Calculated properties

Q: What does r2SCAN+rVV10 give for tetrakis(tert-butoxo)hafnium adsorbed on W (110), bare (1.48 nm² of surface per supercell)?
A: The μ_cell(after adsorption) − μ_cell(before adsorption), positive for the positive end outward is 1.50 e Å, the change in work function upon adsorption is -1.82 eV, the zero-point energy (ZPE) contribution to the adsorption energy is -0.06 eV and the ΔS_ads^harm at 250 °C, 1 bar is -316 J/(mol K).

Q: What does RPBE//rev-vdW-DF2 give for c-[C(CHCH₂)CHCHCHCH]* + O* → c-[C(CHCH)CHCHCHCH]* + OH* on Rh(211)?
A: The activation energy relative to the separately adsorbed reactants is 1.48 eV.

Q: What does r2SCAN+rVV10 give for a free-standing (001) film of 6 cation layers cut from monoclinic (P21/c) HfO2 (with 1 × (3 O replaced by 2 N) on each face per 26 Å² cell) (remark: not checked against measurements)?
A: The tensile surface stress along the 5.09 Å in-plane lattice vector (compression negative) is -0.35 N/m, the diagonal component of the surface stress tensor perpendicular to the 5.09 Å lattice vector (tension taken as positive) is 5.19 N/m and the absolute in-plane shear surface stress parallel to the 5.09 Å cell edge is 4.77 N/m.

Q: What does rev-vdW-DF2 give for the reaction HI* + O* → OH* + I* on Si-terminated hexagonal MoSi2(10-11)?
A: The TS I···H distance (bond cleavage) is 1.81 Å, the d_TS(H-O), forming bond is 1.37 Å, the imaginary frequency of the transition state (magnitude, rigid slab) is 534 cm-1, the transition-state net Bader charge of the adsorbate is -1.53 e and the ZPE(TS) − ZPE(reactant state) is -0.02 eV.

Task: estimate the HSE06 result for oxygen interstitial in a-InGaZnO₄ (at a site where it rests at charge 0 as a peroxide ion, with O bonded to Ga at 2.00 Å, Zn at 2.28 Å, and O bonded to Ga at 1.93 Å, Zn at 2.14 Å, In at 2.43 Å) (remark: a learned potential made the glass; not checked against measurements, and a related check on crystals missed; a single hole may be bound too weakly; one site in one model; includes a lasting rearrangement of the glass; a lower form of another sort isn't counted).
Answer: correlation energy U including structural relaxation -1.35 eV

Task: estimate the CCSD(T)//ωB97X-D3(BJ) result for the gas-phase ion-pair formation e⁻ + RuClBr → RuBr⁺ + Cl⁻ + e⁻ (remark: not checked against measurements).
Answer: thermochemical threshold at 0 K 8.48 eV

Q: What does transition-state theory with Eckart tunneling on ωB97M-V//ωB97X-D3(BJ) give for the protolytic elimination of HCl from MoCl₅ + HI to form MoCl₄I in the gas phase (remark: this method missed its lab check on rates)?
A: The base-10 logarithm of the high-pressure-limit probability of reaction per collision at 100 °C is -8.7, the base-10 logarithm of the high-pressure-limit probability of reaction per collision at 200 °C is -7.7, the base-10 logarithm of the high-pressure-limit probability of reaction per collision at 300 °C is -7.1 and the base-10 logarithm of the high-pressure-limit probability of reaction per collision at 400 °C is -6.6.

Q: What does r2SCAN+rVV10 give for a surface O atom (bonded to 3 Mo, and to Sn of the adsorbate; 0.1 Å above the adsorbate-free surface's top heavy atom; one of 2 alike) beside intact adsorbed Sn(NMe2)4 on Mo(110) with one threefold-site O atom per two top-layer Mo atoms (2×1 periodicity) (surface coverage 0.89 nm⁻²)?
A: The smallest bond length d(O–Mo) is 2.08 Å, the maximum O–Mo bond length is 2.15 Å and the interatomic distance of the O-Sn bond (substrate to adsorbate) is 2.34 Å.

Q: What does transition-state theory on ωB97M-V//PBE0-D3(BJ) give for the gas-phase reaction TiH(OMe)3 → Ti(OMe)2 + MeOH (remark: not checked against measurements; the saddle lies below the separated products; unsure, as CCSD(T) disagrees; the program warned about an electronic state; the products need a change of spin)?
A: The decadic logarithm of k∞ in s⁻¹ at a temperature of 200 °C is -11.5, the decadic logarithm of k∞ in s⁻¹ at a temperature of 300 °C is -7.0 and the decadic logarithm of k∞ in s⁻¹ at a temperature of 400 °C is -3.8.

Q: What does ωB97M-V/SMD//B3LYP-D4 with no outer waters give for the H₃NSO₃ molecule in water (singlet, protonated at amide N; ligand, in any protonation state: sulfamate)?
A: The E(HOMO) is -10.904 eV, the energy of the lowest unoccupied molecular orbital (which may be diffuse) is 0.795 eV, the continuum solvation free energy ΔG_solv is -122.6 kJ/mol and the magnitude of the dipole moment is 10.06 D.

Task: estimate the CCSD(T)//ωB97X-D3(BJ) result for the gas-phase electron-impact dissociative ionization ReI + e⁻ → Re⁺ + I + 2e⁻ (remark: not checked against measurements; includes a large, rough spin-orbit shift; a ground state's spin is unsure).
Answer: thermochemical threshold at 0 K 9.60 eV

Q: What does HSE06 give for C on O's site in hexagonal La2O3 [P-3m1] (charge -1, spin 1/2, on the O site with 6 La at a mean 2.73 Å, about D3d symmetry, nucleus: La with 6 O at 2.39 to 2.78 Å and 1 C at 2.73 Å, 2.73 Å from the atom with the most spin, mean of 6 alike) (remark: the isotropic part lacks core polarization)?
A: The isotropic part of the ¹³⁹La hyperfine tensor is 44.4 MHz and the ¹³⁹La dipolar hyperfine term A_dip (A∥ = A_iso + 2A_dip) is 14.7 MHz.